Task: estimate the r²SCAN result for tetragonal TiZr₂ScO (No. 123).
Answer: volume-normalized absorption cross section of a small nanosphere in water (400–700 nm) 17 μm²/μm³ and volume-normalized absorption cross section of a small nanosphere in water (700–1350 nm) 5.2 μm²/μm³

Task: estimate the r²SCAN result for rhombohedral Al₃MgCa₂ (No. 166).
Answer: elastic stiffness C11 104 GPa, elastic stiffness C12 28.8 GPa, elastic stiffness C13 19.5 GPa, elastic stiffness C33 118 GPa, elastic stiffness C44 38.6 GPa and elastic stiffness C14 2.0 GPa

Q: What does HSE give for triclinic CoAg₂K₃F₉ (No. 2)?
A: The magnitude of the largest Co magnetic moment within atomic spheres is 3.17 Bohr magnetons, the magnitude of the largest Ag magnetic moment within atomic spheres is 0.30 Bohr magnetons and the magnitude of the largest F magnetic moment within atomic spheres is 0.18 Bohr magnetons.

Task: estimate the r2SCAN+rVV10 result for tetragonal Bi₂La₃Ca (No. 115).
Answer: orbital-resolved DOS at EF for Ca 3d (eV⁻¹ per Ca atom) 0.29, orbital-resolved DOS at EF for La 5d (eV⁻¹ per La atom) 0.71, orbital-resolved DOS at EF for La 4f (eV⁻¹ per La atom) 0.067, orbital-resolved DOS at EF for Bi 6s (eV⁻¹ per Bi atom) 0.006 and orbital-resolved DOS at EF for Bi 6p (eV⁻¹ per Bi atom) 0.074

Q: What does r2SCAN+rVV10 give for trigonal Fr₆OTe₂ (No. 164)?
A: The energy above hull (E_hull) is 0.0 meV atom⁻¹, the ρ_calc is 6.76 g/cm³ and the DFT+SOC formation energy is -1.205 eV/atom.

Q: What does r2SCAN+rVV10 give for orthorhombic SnScAgSe₃ (No. 62)?
A: The occupation n_4d per Ag atom is 9.8, the occupied Ag 4d band centre relative to the VBM is -4.06 eV, the occupation n_3d per Sc atom is 1.6, the occupation n_5s per Sn atom is 1.7, the occupied Sn 5s band centre relative to the VBM is -6.25 eV and the occupation n_5p per Sn atom is 2.0.

Q: What does HSE give for monoclinic AuPdO₂ (No. 12)?
A: The computed smallest valence-to-conduction band separation at the same k-point is 0.95 eV, the computed band gap including spin-orbit coupling is 0.46 eV and the computed spin-orbit-corrected direct band-gap energy is 0.86 eV.

Q: What does r²SCAN give for KBiP4O12 (P21/c)?
A: The occupation n_3p per P atom is 1.1, the occupied P 3p band centre relative to the VBM is -5.70 eV, the occupation n_2p per O atom is 5.0 and the occupied O 2p band centre relative to the VBM is -2.95 eV.